With r2SCAN meta-GGA, we obtain for Ba2ReH7 [Cm, no. 8] (+1.6% biaxial strain in the (001) plane, other dimensions held) a mean distance to the nearest neighbour of 1.905 Å, a shortest distance from Re to its first shell of neighbours of 1.691 Å and a longest distance from Re to its first shell of neighbours of 1.793 Å.

Calculations on ZnSc2ZrN4 [I-4, no. 82] with r²SCAN0+SOC yield a volume of 14.0 Å³/atom.

With SCAN+rVV10, we obtain for TaSe2H [R3m, no. 160] a mean electron mass of 0.56 m_e.

Calculations on SrCaAu2Ga2 [P-3m1, no. 164] with AM05 yield a density of states within about 0.2 eV of the Fermi level of 0.560 states/eV per atom.

With SevenNet-0 (machine-learned potential), we obtain for Au2CuSn [R3m] (-1.5% biaxial strain in the (10-10) plane, other dimensions held) (remark: without LO-TO splitting) a top optical phonon of 184 cm-1.

Calculations on SrTiP2O8 [C2/m, no. 12] with r2SCAN meta-GGA (remark: without LO-TO splitting) yield a top optical phonon of 1197 cm-1.

With HSE06 hybrid DFT, we obtain for Mn3Co4Ge [I4/mmm, no. 139] (+0.8% biaxial strain in the (100) plane) (remark: doubtful) an energy relative to the unstrained cell of 1.094 meV/atom and a mean in-plane stress, positive in tension of 1.501 GPa.

Calculations on Ba3Ga4O9 [R-3m] with DD-r²SCANH yield a theoretical smallest direct gap of 4.861 eV.

Calculations on Ba2PSbO6 [Fm-3m, no. 225] with HSE06 hybrid DFT yield a theoretical band gap of 2.74 eV.

With r2SCAN meta-GGA, we obtain for Co5Pt [Cmmm] a density of states within about 0.2 eV of the Fermi level of 0.702 states/eV per atom, a spin polarisation near the Fermi level of -64.69 %, a shear modulus (Hill average) of 104.8 GPa, a Young's modulus (Hill average) of 269.3 GPa, a largest spin moment on one atom of 2.061 μB and a Poisson's ratio (Hill average) of 0.285.

With r²SCAN+rVV10, we obtain for CoSr2I6 [C2/m, no. 12] a volume of 35.7 Å³/atom.

Calculations on CdSnSe2 [P4/mmm] (on the lattice of PbSnSe2) with r2SCAN meta-GGA yield a mean distance to the nearest neighbour of 3.050 Å and a mean distance from the Cd site to its 6 nearest neighbours of 3.052 Å.